According to HSE, Au3Sn4 (space group C2/m) has a lowest zone-center optical phonon frequency (negative if imaginary) of 26.23 cm-1.
According to TM, Sn5Si2C (space group P3m1) has a density of electronic states g(E) within roughly 0.2 eV on either side of the Fermi level of 0.285 states/eV per atom.